formula	case	method	remark	result
Al2O3-on-Al0.25Ga0.75N heterostructure with (0001) substrate orientation	Al atom (bonded to 3 N at 1.89 to 1.98 Å and 1 Ga at 2.68 Å; 1.8 Å from the defect's centre; 6.2 Å into the Al0.25Ga0.75N from the interface at the Ga face (0001) of Al0.25Ga0.75N) at an N vacancy (charge -1; 6.1 Å into the Al0.25Ga0.75N from the interface at the N face (000-1) of Al0.25Ga0.75N) in a stack	HSE06 ΔSCF	atoms' shifts narrowly missed their lab check; one small model of the interface; the glass has partly ordered; the frozen core made Al's shifts 12% off in test molecules	core-level Al 2p binding-energy shift (relative to the mean line inside the Al0.25Ga0.75N without the defect) -0.65 eV
Mo(110)/amorphous Al2O3/Mo(110) with an excess of 6.2 O atoms nm⁻²	Al atom (bonded to 6 O at 1.87 to 2.09 Å; bonded to the added O; 3.3 Å into the amorphous Al2O3 from the electrode's outer plane) at interstitial O (3.5 Å into the amorphous Al2O3 from the electrode's outer plane) in a stack	r2SCAN ΔSCF	atoms' shifts narrowly missed their lab check; one small model of the interface; the stack has a lower, rebuilt form; includes a wider rearrangement of the stack; the shift's zero is unsure by a few tenths of an eV; the frozen core made Al's shifts 12% off in test molecules	core-level Al 2p binding-energy shift (relative to the mean line 3 to 5.5 Å from the metal in the amorphous Al2O3 without the defect) -0.21 eV
amorphous Al2O3 between W(110) electrodes with 6.2 more O per nm²	Al atom (bonded to 5 O at 1.80 to 1.93 Å; 3.0 Å into the amorphous Al2O3 from the electrode's outer plane) in a stack	PBEsol ΔSCF on r2SCAN geometries	atoms' shifts narrowly missed their lab check; one small model of the interface; the stack has a lower, rebuilt form; the shift's zero is unsure by a few tenths of an eV; the frozen core made Al's shifts 12% off in test molecules	core-level Al 2p binding-energy shift (relative to the mean line 3 to 5.5 Å from the metal in the amorphous Al2O3) -0.52 eV; initial-state part of the Al 2p shift (relative to the mean line 3 to 5.5 Å from the metal in the amorphous Al2O3) -0.38 eV; final-state (screening) part of the Al 2p shift (relative to the mean line 3 to 5.5 Å from the metal in the amorphous Al2O3) -0.14 eV
amorphous Al2O3 on an amorphous SiO2 substrate	Al atom (bonded to 4 O at 1.73 to 1.80 Å; 2.4 Å from the defect's centre; 0.9 Å into the amorphous Al2O3 from the interface) at interstitial H (charge +1; 0.4 Å into the amorphous Al2O3 from the interface) in a stack	HSE06 ΔSCF	atoms' shifts narrowly missed their lab check; one small model of the interface; the frozen core made Al's shifts 12% off in test molecules	core-level Al 2p binding-energy shift (relative to the same atom without the defect) 1.50 eV